Calculated properties

crystal & system & functional & ΔE(S = 1 → S = 0) [kJ/mol] \\
\hline
gaseous BiNi(thd)2(hfac)3 & from the solid, SG P$\bar{1}$, 2 formula units in the primitive cell, crystallographic disorder modelled as ordered & r²SCAN on an unrelaxed geometry taken from a crystal & 178 \\